Crystal  Space group  Case  Functional  Remark  Result
NiSi2  Fm-3m  S on Si's site  PBEsol  not checked against measurements  relaxation volume 2.7 Å³; slope of the formation energy with tensile biaxial strain in the (001) plane -16 meV/%; slope of the formation energy with tensile strain under uniaxial stress along [100] -5 meV/%
V  Im-3m, No. 229  interstitial nitrogen diffusion, highest saddle point along the three-dimensional migration path, N with 4 V in its first coordination shell  r2SCAN  run without spin, though r2SCAN would give the crystal moments; rough, from a coarse k-mesh  relaxation volume 7.1 Å³
zinc-blende SiGe  F-43m  B on Ge's site next to P on Ge's site, an ordered alloy, in its lowest form at each charge  r2SCAN  not checked against measurements  relaxation volume (charge 0) -27.2 Å³; slope of the formation energy with tensile biaxial strain in the (001) plane (charge 0, minimum over orientations) 185 meV/%; slope of the formation energy with tensile biaxial strain in the (001) plane (charge 0, maximum over orientations) 188 meV/%; slope of the formation energy with tensile strain under uniaxial stress along [110] (charge 0, minimum over orientations) 88 meV/%; slope of the formation energy with tensile strain under uniaxial stress along [110] (charge 0, maximum over orientations) 91 meV/%
monoclinic Ga2O3  -  interstitial hydrogen, at the energy minimum of the migration path  r2SCAN  not checked against measurements  relaxation volume (charge +1, Fermi level at the valence band top) 2.7 Å³; relaxation volume (charge +1, Fermi level at the conduction band bottom) 9.9 Å³
diamond (C)  -  lattice vacancy, lowest-energy structure taken separately for each charge  HSE06  the spin is unsure  relaxation volume (charge 0) 0.8 Å³; slope of the formation energy with tensile biaxial strain in the (001) plane (charge 0, minimum over orientations) -116 meV/%; slope of the formation energy with tensile biaxial strain in the (001) plane (charge 0, maximum over orientations) -4 meV/%; slope of the formation energy with tensile strain under uniaxial stress along [110] (charge 0, minimum over orientations) -57 meV/%; slope of the formation energy with tensile strain under uniaxial stress along [110] (charge 0, maximum over orientations) -2 meV/%
BN  F-43m  Cr on B's site, in its lowest form at each charge  HSE06  not checked against measurements  relaxation volume (charge +1, Fermi level at the valence band top) 9.3 Å³; relaxation volume (charge +1, Fermi level at the conduction band bottom) 9.8 Å³; slope of the formation energy with tensile biaxial strain in the (001) plane (charge +1, Fermi level at the valence band top) -364 meV/%; slope of the formation energy with tensile strain under uniaxial stress along [110] (charge +1, Fermi level at the valence band top) -184 meV/%
Ru  P63/mmc  Cu on Ru's site  r2SCAN  -  relaxation volume (216-site supercell) -1.2 Å³; distance from the defect atom to the nearest Ru atom 2.65 Å; Bader charge of the Cu defect atom 0.07 e
Al2La  Fd-3m, No. 227  aluminum-site vacancy  r2SCAN  -  relaxation volume (96-site supercell) -3.6 Å³
diamond cubic Si  -  interstitial scandium, lowest-energy structure taken separately for each charge  r2SCAN  -  relaxation volume (charge +3, Fermi level at the valence band top) 18.2 Å³; relaxation volume (charge +3, Fermi level at the conduction band bottom) 9.7 Å³; slope of the formation energy with tensile biaxial strain in the (001) plane (charge +3, Fermi level at the valence band top) -139 meV/%; slope of the formation energy with tensile strain under uniaxial stress along [110] (charge +3, Fermi level at the valence band top) -65 meV/%
CuAu-type In0.5Ga0.5As  -  copper at the gallium position, alloy with ordered site occupancies, energetically preferred defect structure taken separately for each charge  r2SCAN  not checked against measurements  relaxation volume (charge -2, Fermi level at the valence band top) -5.1 Å³; relaxation volume (charge -2, Fermi level at the conduction band bottom) -35.9 Å³; slope of the formation energy with tensile biaxial strain in the (001) plane (charge -2, Fermi level at the valence band top) 81 meV/%; slope of the formation energy with tensile strain under uniaxial stress along [100] of the tetragonal cell (charge -2, Fermi level at the valence band top) 40 meV/%
α-Al2O3  -  manganese at the aluminum position, lowest-energy structure taken separately for each charge  r2SCAN  not checked against measurements  relaxation volume (charge +1, Fermi level at the valence band top) 1.5 Å³; relaxation volume (charge +1, Fermi level at the conduction band bottom) 9.5 Å³
baddeleyite-type HfO2  -  pair made of nitrogen at the oxygen position and an oxygen-site vacancy, lowest-energy structure taken separately for each charge  DD-r2SCAN  not checked against measurements  relaxation volume (charge -1, Fermi level at the valence band top) 1.9 Å³; relaxation volume (charge -1, Fermi level at the conduction band bottom) 0.6 Å³; slope of the formation energy with tensile biaxial strain in the (001) plane (charge -1, Fermi level at the valence band top) -38 meV/%; slope of the formation energy with tensile strain under uniaxial stress along [100] (charge -1, Fermi level at the valence band top) -61 meV/%
wurtzite GaN  -  nitrogen antisite on the gallium site, lowest-energy structure taken separately for each charge  r2SCAN  not checked against measurements  relaxation volume (charge +2, Fermi level at the valence band top) 0.2 Å³; relaxation volume (charge +2, Fermi level at the conduction band bottom) 11.6 Å³; slope of the formation energy with tensile biaxial strain in the (001) plane (charge +2, Fermi level at the valence band top) -134 meV/%; slope of the formation energy with tensile strain under uniaxial stress along [100] (charge +2, Fermi level at the valence band top, minimum over orientations) -95 meV/%; slope of the formation energy with tensile strain under uniaxial stress along [100] (charge +2, Fermi level at the valence band top, maximum over orientations) 55 meV/%
low quartz (SiO2)  -  gallium at the silicon position, lowest-energy structure taken separately for each charge  HSEsol  not checked against measurements  relaxation volume (charge -1, Fermi level at the valence band top) 9.9 Å³; relaxation volume (charge -1, Fermi level at the conduction band bottom) -6.8 Å³; slope of the formation energy with tensile biaxial strain in the (001) plane (charge -1, Fermi level at the valence band top) -42 meV/%; slope of the formation energy with tensile strain under uniaxial stress along [100] (charge -1, Fermi level at the valence band top, minimum over orientations) -27 meV/%; slope of the formation energy with tensile strain under uniaxial stress along [100] (charge -1, Fermi level at the valence band top, maximum over orientations) -3 meV/%
InGaZnO4  P2/m, No. 10  aluminum at the gallium position, cation-ordered structure, lowest-energy configuration for each charge state  r2SCAN  not checked against measurements  relaxation volume (charge 0) -3.4 Å³; slope of the formation energy with tensile biaxial strain in the (001) plane (charge 0) 24 meV/%; slope of the formation energy with tensile strain under uniaxial stress along [100] (charge 0) 7 meV/%
Rh  Fm-3m, No. 225  interstitial boron  r2SCAN  -  relaxation volume (216-site supercell) 9.2 Å³; distance from the defect atom to the nearest Rh atom 2.03 Å; Bader charge of the B defect atom 0.30 e